Calculated properties

compound & symmetry & method & result \\
\hline
tetragonal FePt6In & No. 123 & r²SCAN & sizes of spin moments (with spin-orbit coupling, Fe) 3.62 μB \\
parapierrotite (TlSb5S8) & - & r2SCAN+rVV10 shifted to the HSE06 gap & calculated onset above band gap 0.05 eV; onset of direct absorption at 10 per μm 2.43 eV; direct absorption at 589 nm 0.00 per μm; efficiency of an ideal solar cell 0.5 μm thick by direct absorption 18.0 % \\
FrFe(CO3)2 & R-3 & r2SCAN+U & nearest neighbours (C–O) 1.28 Å; nearest neighbours (Fe–O) 2.02 Å; nearest neighbours (Fr–O) 3.12 Å \\
tetragonal Sr2Zn3In4Ga & No. 115 & r²SCAN & reflectance (450 nm) 60 %; reflectance (550 nm) 57 %; reflectance (633 nm) 62 %; reflectance (650 nm) 63 % \\
RbTlCu2I4 & I222 & r2SCAN shifted to the HSE06 gap with spin–orbit coupling & refractive index at 589 nm (along a) 2.27; refractive index at 589 nm (along b) 2.21; refractive index at 589 nm (along c) 2.21 \\
monoclinic BaLa2WO7 & No. 14 & r2SCAN shifted to the HSE06 gap & refractive index at long wavelengths 2.12; electronic permittivity 4.50; refractive index at 589 nm 2.18; birefringence at long wavelengths 0.024; birefringence at 589 nm 0.028; Abbe number 28 \\
trigonal LaCr(PO4)2 & No. 147 & r2SCAN+U & magnetisation 0.24 T \\
Ru2VGe & P4/mmm & r²SCAN & colour CIELAB (L*) 81; colour CIELAB (a*) -3; colour CIELAB (b*) 3; colour CIELAB (C*) 4 \\
monoclinic Rb3ThPu2S6 & No. 12 & r2SCAN+rVV10 & electrons per atom (filled shells, Pu 5f) 5.5; band centre from the Fermi level (filled shells, Pu 5f) -0.94 eV; electrons per atom (filled shells, S 3p) 4.7; band centre from the Fermi level (filled shells, S 3p) -3.98 eV \\
Ni2Zn & P-3m1 & r²SCAN & mean Bader charge (Ni) -0.13 e; mean Bader charge (Zn) 0.27 e \\
InS & P63/mmc & r2SCAN+rVV10 & mean Bader charge (In) 0.89 e; mean Bader charge (S) -0.89 e \\
monoclinic NiRhSe4 & No. 10 & r2SCAN+rVV10 & permittivity at 633 nm (ε1) -2.9; permittivity at 633 nm (ε2) 22 \\
dolomite-type barium titanium borate & No. 148 & r²SCAN & mean Bader basin volume (Ba) 23.7 Å³; mean Bader basin volume (Ti) 6.7 Å³; mean Bader basin volume (B) 1.6 Å³; mean Bader basin volume (O) 14.5 Å³ \\
Rb2NaScI6 & Fm-3m & r2SCAN+rVV10 & mean Bader basin volume (Rb) 34.3 Å³; mean Bader basin volume (Na) 9.2 Å³; mean Bader basin volume (Sc) 11.2 Å³; mean Bader basin volume (I) 53.8 Å³ \\
trigonal Pb4I3Br5 & No. 156 & r2SCAN shifted to the HSE06 gap with spin–orbit coupling & refractive index at 589 nm (across c) 2.66; refractive index at 589 nm (along c) 2.50 \\
Sr2LaRuO6 & C2/m & r²SCAN & mean electron effective mass 1.10 m_e \\